Simulation summary

Task: estimate the DFT-r2SCAN result for V48Ga15BC15N (P1).
Answer: crystal density 6.48 g/cm³, formation energy with respect to competing phases 29 meV/atom, atomisation energy per atom 5.41 eV/atom and Fermi-level density of states 0.54 per eV per atom

Task: estimate the r2SCAN+rVV10 result for SrCdAs2 (Pnma).
Answer: B_0 48 GPa

Task: estimate the DFT-HSE06 result for sarcopside-type tribasic magnesium phosphate.
Answer: magnetic moment 0.00 μB per atom

Task: estimate the DFT-r2SCAN result for KAgF2 (R-3m).
Answer: crystal density 4.64 g/cm³ and atomisation energy per atom 3.39 eV/atom

Q: What does DFT-r2SCAN give for the (111) surface of Cd2SiO4 (Fddd)?
A: The E_surf is 0.82 J/m2.

Q: What does DFT-HSE06 give for Cu2ZnSiSe2S2 (C2)?
A: The theoretical VBM–CBM gap is 2.05 eV.

Task: estimate the DFT-r2SCAN result for Hg3Ga2S6 (P31) (no spin).
Answer: theoretical VBM–CBM gap 1.24 eV

Task: estimate the DFT-HSE06 result for NaZr2N3 (P-3m1).
Answer: theoretical smallest direct band-gap energy E_g,dir 3.45 eV and theoretical band-gap energy (incl. SOC) 2.80 eV

Q: What does DFT-HSE06 give for Mn5Ta4O15 (P3c1)?
A: The magnetic moment is 0.00 μB per atom.

Task: estimate the DFT-r2SCAN result for ThRu2Si2 (I4/mmm).
Answer: r.m.s. velocity on the Fermi surface 5.52 10⁵ m/s, ħω_p,a 3.59 eV, ω_p (E ∥ b) 3.59 eV and intraband plasma frequency for c-axis polarisation 5.93 eV

Q: What does DFT-r2SCAN give for Ba2FeCu3As4 (P42/mcm)?
A: The crystal density is 6.43 g/cm³, the formation energy with respect to competing phases is 6 meV/atom, the atomisation energy per atom is 3.84 eV/atom and the Fermi-level density of states is 0.36 per eV per atom.

Task: estimate the DFT-r2SCAN result for Rb3Bi2(PO4)3 (C2/c).
Answer: mean atomic volume 15.0 A^3/atom